Calculations on the initial uptake of MoOCl4 after the inhibitor ethanol (100 Pa; a full layer wherever it stays) on clean TiN(100) vs. a-SiO2 with 4.1 OH/nm² (precursor gas at 10 Pa) with transition-state theory on rev-vdW-DF2//r²SCAN+rVV10 (no better than guessing on published processes) (remark: this method missed its lab check on sticking probabilities; first steps on ideal surfaces, not a film's selectivity; one patch of a glass that a learned potential made; the limits are for a further step that takes 1 s or no time; the slab has a lower form; this approach missed its lab check on selectivity; uptake on TiN(100) is rough) yield a lower limit of log10 of the uptake rate on TiN(100) over that on SiO2 (250 °C) of -6.4, a lower limit of log10 of the uptake rate on TiN(100) over that on SiO2 (400 °C) of -8.0, a upper limit of log10 of the uptake rate on TiN(100) over that on SiO2 (250 °C) of 0.1 and a upper limit of log10 of the uptake rate on TiN(100) over that on SiO2 (400 °C) of -0.1.